DFT results

zabuyelite (lithium carbonate) / DFT (r2SCAN) / density 2.12 g/cm^3 / energy relative to the most stable decomposition products -230 meV/atom / cohesive energy per atom 5.24 eV/atom; vs experiment: density = 2.11 g/cm³ (273 K)
WZnB₄C₁₆N₁₆ (space group P-3m1, #164) / r2SCAN+rVV10 / density 2.12 g/cm^3 / energy relative to the most stable decomposition products 594 meV/atom / cohesive energy per atom 5.97 eV/atom